Calculated properties

Calculations on barium on the gallium site in cubic Al3 Ga1 P4 [No. 215] (atomically ordered alloy) with DFT-HSE06 (remark: not checked against measurements) yield a highest stable charge state of 1 e and a lowest stable net charge of -1 e.

Calculations on an O atom (bonded to 2 In and 2 Ga; 2.83 Å from the defect) at an O vacancy holding one H (charge +1; as H on metal; the missing O was bonded to 1 In and 2 Ga; nearest metals Ga at 1.8 Å, In at 2.2 Å, Ga at 2.5 Å, Ga at 3.4 Å and Ga at 3.8 Å) in amorphous In-Ga-Zn oxide (In:Ga:Zn = 2:3:1) with DFT-r2SCAN (remark: such values missed their lab check; a learned potential made the glass) yield a ¹⁷O C_Q of -3.35 MHz and a quadrupolar asymmetry parameter η$_Q$ of 0.81.